Computed values

Task: estimate the r2SCAN meta-GGA result for Sn₃CSi [#160].
Answer: frequency of the lowest Γ-point optical mode (negative values denote imaginary frequencies) 20.95 cm-1

Q: What does r2SCAN meta-GGA give for Sc₄TiO₈ [#12] (+1.5% isotropic strain within the (010) plane) (remark: without LO-TO splitting)?
A: The highest-frequency Γ mode without LO–TO splitting is 703 cm-1.

Task: estimate the sX-LDA result for CsCaBN₂ [#119].
Answer: computed VBM–CBM gap 0.90 eV

Q: What does r2SCAN meta-GGA give for Fe₃MnB₂ [#42]?
A: The E_form is -0.24 eV/atom.

Q: What does PET-OMat-S (machine-learned potential) give for Ti₃MoAl₂ [#164]?
A: The B_0 is 133 GPa.

Q: What does GGA-PBEsol give for Au2In2Sb [P-3m1] (-3% uniaxial strain along [11-20]) (remark: doubtful: a reported test of magnetic order or of stability may not show what is said of it)?
A: The energy difference ΔE with respect to the unstrained lattice is -0.431 meV per atom.

Q: What does r2SCAN meta-GGA give for LiGaSeS [I212121] (-0.75% biaxial strain in the (001) plane)?
A: The ε(0) is 7.7.

Task: estimate the r2SCAN meta-GGA result for K₂HgSnSe₄ [#121] (2 GPa).
Answer: relative volume change -7.138 %

Task: estimate the HSE06 hybrid DFT result for NaAgAl₂S₄ [#82] (-1% isotropic strain within the (001) plane).
Answer: frequency of the lowest Γ-point optical mode (negative values denote imaginary frequencies) 60.84 cm-1

Task: estimate the MS2 result for Mg2HgSTe2 [Imm2].
Answer: E_form -0.75 eV/atom

Task: estimate the GGA-PBEsol result for Hf2RuAl3 [R-3m].
Answer: density of electronic states g(E) within roughly 0.2 eV on either side of the Fermi level 0.812 states/eV per atom, polycrystalline shear modulus in the Voigt-Reuss-Hill approximation 88.63 GPa, isotropic Young's modulus in the Voigt–Reuss–Hill (VRH) scheme 222.8 GPa, elastic modulus C11 257.3 GPa, elastic modulus C12 98.99 GPa and elastic modulus C13 93.90 GPa

Q: What does PET-OMat-S (machine-learned potential) give for ε1-Cu3Ge [Pmmn] (+0.75% biaxial strain in the (001) plane)?
A: The energy difference ΔE with respect to the unstrained lattice is 0.672 meV per atom and the half-trace of the in-plane stress tensor (compression negative) is 1.135 GPa.

Q: What does MACE-MPA-0 (machine-learned potential) give for Cu5InTe [P4/mmm]?
A: The polycrystalline shear modulus in the Voigt-Reuss-Hill approximation is 25.95 GPa, the isotropic Young's modulus in the Voigt–Reuss–Hill (VRH) scheme is 70.77 GPa, the elastic modulus C11 is 106.6 GPa, the elastic modulus C12 is 69.44 GPa, the elastic modulus C13 is 74.91 GPa and the elastic modulus C33 is 135.7 GPa.

Measurements on unstrained Mg2SiO4 (olivine) find a refractive index of 1.651 (at 589 nm, mean index).
Task: estimate the r2SCAN+D3(BJ) result for Mg2SiO4 [P-3m1] (+2.4% uniaxial strain along [1-100]).
Answer: frequency of the lowest Γ-point optical mode (negative values denote imaginary frequencies) 154.1 cm-1, mean high-frequency relative permittivity 2.708 and directionally averaged long-wavelength refractive index 1.645

Q: What does HSE06 hybrid DFT give for Sn₃Be₃Se₄Te₂ [#156]?
A: The computed lowest direct band-gap energy E_dir is 1.194 eV and the m_h* (harmonic average over directions) is 0.371 m_e.

Q: What does GGA-PBEsol give for Ta₂NbCo₆Cu₃ [#71]?
A: The mean bond length at the Ta site for 8-fold coordination is 2.499 Å.

Task: estimate the r2SCAN meta-GGA result for TlLaTe₂ [#160] (using the KLaTe₂ cell parameters).
Answer: mean nearest-neighbour (NN) spacing 3.320 Å and Tl-site bond length averaged over the 6 nearest neighbours 3.600 Å

Q: What does HSE06 hybrid DFT give for Zr₆Cr₃Ir₂Pt [#65] (remark: doubtful)?
A: The V/N is 18.0 Å3/atom.

Q: What does r2SCAN meta-GGA give for Ti₃NbCu₂Al₆ [#160]?
A: The crystallographic density D_x is 4.833 g cm⁻³, the mean nearest-neighbour (NN) spacing is 2.616 Å, the lattice parameter along the a axis is 5.124 Å, the c-axis length is 23.82 Å, the mean bond length at the Nb site for 16-fold coordination is 2.983 Å and the mean bond length at the Ti site for 16-fold coordination is 2.988 Å.

Experimentally, Fe3O4 (Fd-3m) has a saturation moment per atom of 0.586 μB (magnetite, 0 K).
Q: What does DFT-LDA give for inverse spinel Fe₃O₄?
A: The net magnetic moment μ is 0.86 μB/atom.

Task: estimate the AM05 result for SnGe₂S₆ [#15].
Answer: computed lowest direct band-gap energy E_dir 1.922 eV

Q: What does PBEsol+U give for Lu₃GaC [#221]?
A: The V/N is 20.2 Å3/atom.

Task: estimate the r2SCAN meta-GGA result for Ge₂SSe₃ [#2] (remark: doubtful: it includes the strain energy of another functional's geometry).
Answer: E_form -0.17 eV/atom

Q: What does PET-OMAD-S (machine-learned potential) give for Cd₄S₃Se [#160]?
A: The E_form is -0.61 eV/atom.

Task: estimate the GGA-PBEsol result for Na₄Sn₂Se₃STe₂ [#1].
Answer: E_form -0.65 eV/atom

Q: What does HSE06+BSE give for Rb2NaTiOF5 [I4mm]?
A: The binding energy of the first direct exciton is 3.848 eV and the lowest dipole-allowed exciton energy is 4.798 eV.

Q: What does r2SCAN meta-GGA give for RbCsY2Se4 [P-6m2]?
A: The ε(0) is 11.2.

Q: What does MACE-MPA-0 (machine-learned potential) give for In₂GeTe [#122]?
A: The V/N is 33.7 Å3/atom.

Q: What does r2SCAN meta-GGA give for Ta₃Ga₂B₂ [#71]?
A: The crystallographic density D_x is 12.73 g cm⁻³, the mean nearest-neighbour (NN) spacing is 2.210 Å, the lattice parameter along the a axis is 3.468 Å, the unit-cell edge length b is 3.542 Å, the c-axis length is 14.96 Å and the mean bond length at the B site for 2-fold coordination is 1.923 Å.

Q: What does MACE-MPA-0+D3(BJ) (machine-learned potential) give for wolframite-type NiMoO₄ (-1% isotropic strain within the (001) plane) (remark: not the ground state)?
A: The frequency of the lowest Γ-point optical mode (negative values denote imaginary frequencies) is 99.24 cm-1.

Q: What does GGA-PBEsol give for SrIn₂O₄ [#227]?
A: The E_form is -2.00 eV/atom.

Q: What does PET-OMat-S (machine-learned potential) give for Zn₂SnSe₃S [#8]?
A: The polycrystalline shear modulus in the Voigt-Reuss-Hill approximation is 19.52 GPa, the isotropic Young's modulus in the Voigt–Reuss–Hill (VRH) scheme is 48.38 GPa, the maximum zone-centre vibrational frequency of the computational cell is 308.5 cm-1, the energy of mixing ΔE_mix (reference states: Zn₂SnSe₄ and Zn₂SnS₄, both in space group I4̄2m) is 2.618 meV per atom, the Voigt-Reuss-Hill Poisson ratio ν_VRH is 0.239 and the polycrystalline longitudinal elastic wave velocity v_l is 3.466 km s⁻¹.